Calculated properties

Q: What does DFT (r2SCAN) give for the (111) surface of Ni2TaAl [Fm-3m] (ending in Al over Ni)?
A: The work function Φ is 4.18 eV.

Q: What does r2SCAN+rVV10 give for an alpha-germanium(II) selenide(0 0 1) slab [Pnma] (Ge-terminated, with Se beneath)?
A: The direction-averaged surface stress (tensile positive) is 0.4 N/m.